Formula & Symmetry & Case & observed & Theory & Remark & Result \\
\hline
Sr2ZrTiO6(100) slab & No. 87 & 11.1 Å film & - & LDA & - & ionization energy 6.48 eV \\
RuAl2Co & Fm-3m & - & - & PBEsol & - & volume 12.3 Å³/atom \\
ZB InP & - & neutral vacancy on the phosphorus sublattice, 32-atom cell & - & RPBE & doubtful & net spin moment of the cell 0.311 μB; largest spin moment on one atom 0.040 μB \\
NbC(110) slab & No. 216 & 10.3 Å film & - & PBE & - & density of states within about 0.2 eV of the Fermi level 0.470 states/eV per atom \\
Hf2CN & No. 5 & sulfur atom occupying a carbon lattice site (site 3 of 3), 1 in 9 & - & PBE & - & density of states within about 0.4 eV of the Fermi level 0.227 states/eV per atom \\
Li2CdGeO4 & Pmn21 & - & - & r2SCAN+D3(BJ) & - & calculated band gap 3.13 eV \\
Cu2Sb-type MnAlGe(001) slab & - & 5.8 Å film & - & PBE & doubtful & density of states within about 0.2 eV of the Fermi level 0.432 states/eV per atom; spin polarisation near the Fermi level 25.22 % \\
CdZrN2 & No. 166 & neutral interstitial copper, 28-atom cell & - & PBEsol & - & largest shift of a host atom 0.480 Å \\
BiSb3Se6 & - & tin atom occupying an antimony lattice site (site 1 of 3) in a sheet, 1 in 6 & - & rev-vdW-DF2 & doubtful & net spin moment of the cell 0.000 μB; largest spin moment on one atom 0.000 μB \\
NbVC & P21/m & (010) surface, 7.5 Å film & - & PBEsol & - & mean distance to the nearest neighbour 2.021 Å; distance between the film's outermost nuclei 5.964 Å; shortest distance between two atoms 1.959 Å \\
Ga3AlN3P(010) slab & No. 8 & 6.7 Å film & - & HSE06 & - & electron affinity 3.27 eV \\
hcp Ru & - & neutral ruthenium self-interstitial, 36-atom cell & - & PBEsol & - & density of states within about 0.4 eV of the Fermi level 0.812 states/eV per atom \\
loellingite FeAs2(100) slab & - & 13.1 Å film & - & r2SCAN & - & surface energy 2.29 J/m2 \\
galena (PbS) & No. 225 & (001)-oriented surface, 12.0 Å film & bulk PbS (Fm-3m): band gap = 0.4 eV (bulk) & HSEsol & - & calculated band gap 1.81 eV \\
CsTiI2Cl & No. 123 & - & - & PBEsol & - & formation energy -1.33 eV/atom \\
L12 Mg3In & Pm-3m & neutral In vacancy, 32-atom cell & - & PBEsol & - & density of states within about 0.4 eV of the Fermi level 0.421 states/eV per atom \\
MgGeN2(11-20) slab & No. 160 & 8.0 Å film & - & PET-OMat-S (machine-learned potential) & - & surface energy 1.16 J/m2 \\
rhombohedral ZnIn2S4 & No. 160 & two-dimensional structure, 1 layer & - & PBE+D3(BJ) & - & mean distance to the nearest neighbour 2.425 Å; height between the outermost atoms 9.463 Å; lattice constant a 3.883 Å \\
Ti3Co4Al5 & No. 6 & - & - & optB88-vdW & doubtful: it includes the strain energy of another functional's geometry & formation energy -0.39 eV/atom \\
Na2Li2ScNbN4 & No. 6 & - & - & PET-OMat-S (machine-learned potential) & - & formation energy -0.78 eV/atom \\
GeBiSbTe4 & P21/m & sheet, 2 layers & bulk GeBiSbTe4 (trigonal, R-3m): band gap = 0.2 eV & HSE06@PBE & - & calculated smallest direct gap 0.799 eV \\
ordered Sn0.75Si0.25S2 & No. 5 & - & - & PBE & - & formation energy -0.41 eV/atom \\
orthorhombic PdGe(001) slab & - & 6.3 Å film & - & PET-OMat-S (machine-learned potential) & - & surface energy 0.95 J/m2 \\
LaIrP(110) slab & No. 109 & 7.3 Å film & - & PBEsol & - & density of states within about 0.2 eV of the Fermi level 0.500 states/eV per atom \\